First-principles data

Crystal, Symmetry, Case, Theory, Ground-state Bader charge of Ge [e], Bader charge difference Δq of Ge (defective minus pristine crystal) [e]
diamond-cubic Ge, Fd-3m, "S on Ge's site next to interstitial H, at the measured lattice, charge +1, atom: Ge with 1 S at 2.39 Å and 3 Ge at 2.43 to 2.47 Å, 2.4 Å from the defect", r2SCAN meta-GGA, 0.26, 0.26